compound & functional & main component V$_{zz}$ of the EFG tensor at Sr [×10²¹ V/m²] & asymmetry parameter of the electric field gradient at Sr & magnitude of the Sr quadrupole coupling constant [MHz] & highest Sr NQR frequency [MHz] & main component V$_{zz}$ of the EFG tensor at Cd [×10²¹ V/m²] & asymmetry parameter of the electric field gradient at Cd \\
\hline
monoclinic Sr2CdWO6 & r2SCAN & -4.40 & 0.28 & 32.4 & 5.37 & -1.57 & 0.87 \\